Crystal & Space group & System & Method & net Bader charge on Hf in the ground state [e] & Defect-induced change in the Bader charge on hafnium [e] \\
\hline
monoclinic HfO₂ & #14 & complex of Ti substituting for Hf and a native O interstitial, charge -2, on the O site with 3 Hf at 2.04 to 2.14 Å, atom: Hf with 8 O at 2.05 to 2.37 Å, 1.9 Å from the defect & r2SCAN & 2.63 & -0.02 \\